Computed values

crystal, space group, system, method, remark, result
elementary step Ir(CH2CHCH2)3* + O* → Ir(CH2CHCH2)2(CH2CHCH)* + OH* on Ir(211), -, -, r2SCAN+rVV10//rev-vdW-DF2, this method puts whole depositions too far uphill, reaction energy (each species adsorbed separately) -0.50 eV
"HfO2:(Lu,Nb) in the polar Pca2₁ phase, on 6.25% and 6.25% of cation sites respectively", -, "fully relaxed, one Hf28Lu2Nb2O64 SQS, uniform switching through the tetragonal P4_2/nmc structure", DFT (r2SCAN), the same calculation in r2SCAN+rVV10 missed its lab check; real films switch at far lower fields, intrinsic coercive field from the path's steepest slope (forward) 17.8 MV/cm; intrinsic coercive field from the path's steepest slope (backward) 16.6 MV/cm
"bare, unpassivated (110) RuAl", -, "C atom (bonded to O and Ru, and to 2 Ru and Al of the surface; one of 3 alike) of intact adsorbed tricarbonyl(2,3-dimethylbutadiene)ruthenium, adsorption density 1.00 nm⁻²", PBEsol ΔSCF on r2SCAN+rVV10 geometries, "not checked against measurements; at best metastable, as a reacted form is lower", "core-level C 1s binding-energy shift (relative to C bonded to O and Ru in gaseous Ru(dmbd)(CO)3, after adding the adsorbate-free surface's work function) -2.61 eV"
Σ = 3 (111) symmetric tilt boundary about [1-10] in bcc tungsten decorated with interstitial phosphorus, -, "uniaxial tensile strain along the GB normal at 0 K with fixed transverse dimensions, one phosphorus atom per 0.17 nm² of GB, bicrystal of 30 sites, 4.5 Å wide at its narrowest, 14 Å between GBs", DFT (PBEsol), not checked against measurements; the boundary with P rearranged before its highest stress, change in the ideal tensile strength from the clean boundary's -44.5 %
"Lu-doped layered hexagonal AlN (16.7% of cation sites, layers held flat)", -, "+2% biaxial strain relative to the wurtzite phase's (0001) plane, one Al40Lu8N48 SQS cell", HSE06 on r2SCAN+rVV10 geometries, this method missed its lab check, calculated band gap (counting any defect levels) 3.37 eV
O interstitial in amorphous In-Ga-O (In:Ga = 1:5), -, "at a site where it rests at charge 0 as a peroxide ion, with O bonded to Ga at 1.96 Å, Ga at 1.98 Å, and O bonded to In at 2.06 Å, In at 2.26 Å", hybrid DFT (HSE06), "a learned potential made the glass; not checked against measurements, and a related check on crystals missed; the RPA puts such levels lower in energy; one site in one model", transition level below conduction band (0/-2) 1.40 eV
beta-Si3N4, P63/m, "C on Si's site next to a vacancy of Si, charge 0, spin 1, about C1 symmetry, nucleus: C with 3 N at 1.28 to 1.43 Å, part of the defect, 3.46 Å from the atom with the most spin", PBEsol on HSE06 geometries, the ground state is unsure, isotropic ¹³C hyperfine coupling a -1.18 MHz; axial ¹³C hyperfine coupling b (A∥ = a + 2b) 0.23 MHz; net spin on the atom (in its Voronoi cell) 0.002 electrons
amorphous Ga2O3, -, "O atom (bonded to 3 Ga; 2.56 Å from the defect) at an O vacancy holding one H (charge +1; as H on metal; the missing O was bonded to 3 Ga; nearest metals Ga at 1.7 Å, Ga at 2.5 Å, Ga at 2.6 Å, Ga at 3.6 Å and Ga at 3.6 Å)", DFT (r2SCAN), such values missed their lab check; a learned potential made the glass; includes a lasting rearrangement of the glass, quadrupole coupling C_Q of ¹⁷O 5.79 MHz; field-gradient asymmetry η 0.09